Computed values

1. Nb2SrNa2O7(0 0 1) in I4/mmm, tetragonal: r²SCAN+rVV10 specific surface energy 0.58 J/m^2
2. OsBe7Ge8As16 in P1, (100) surface: DFT-r2SCAN specific surface energy 0.75 J/m^2
3. BaW2O6 in C2/m, gap: G0W0: G0W0@r²SCAN computed minimum direct G0W0 band gap without excitonic effects 3.06 eV
4. SrGa2Se4O12 in P-1, triclinic: DFT-HSE06 total magnetic moment per atom 0.00 μB per atom
5. TaAl15C8 in P3m1: r²SCANh ΔHf -0.01 eV atom⁻¹
6. MnHfSb2 in P-3m1, trigonal: DFT-PBEsol mean atomic volume 21.4 Å³ per atom
7. Al2Nb3N(3 1 0) in P4_132, cubic: DFT-r2SCAN work function Φ 4.11 eV
8. InY4Te3 in Cmmm, orthorhombic: DFT-r2SCAN volumetric mass density 5.94 g/cc, formation energy with respect to competing phases 17 meV per atom, atomization energy per atom 4.54 eV atom⁻¹, density of states at the Fermi level 0.39 per eV per atom
9. GaBi7Si8O28 in C2, monoclinic: r²SCANh mean atomic volume 13.1 Å³ per atom
10. ZnGd2BaO5 in Pnma, orthorhombic: DFT-r2SCAN B0 133 GPa
11. Ta7RuGa8F48 in P1, triclinic: DFT-r2SCAN ΔHf -2.92 eV atom⁻¹
12. orthorhombic perovskite IrCaO3(0 1 0): PET-MAD, on structures that it relaxed and DFT didn't (remark: on the O side of (010), with the saddle 1.03 eV below the gas) MLIP activation barrier Ea for H2O dissociation from the gas phase at MLIP-optimized geometries 0.00 eV